We ran PBEsol on HSE06 geometries on the La_Zr defect in baddeleyite (zirconia) (charge 0, spin 1/2, about C1 symmetry, nucleus: Zr with 7 O at 2.03 to 2.33 Å, 3.93 Å from the atom with the most spin) (remark: a lower, rearranged state exists; the isotropic part is numerically unsure by about 3 MHz; the isotropic part lacks core polarization) and found that its isotropic ⁹¹Zr hyperfine coupling a is -2.64 MHz.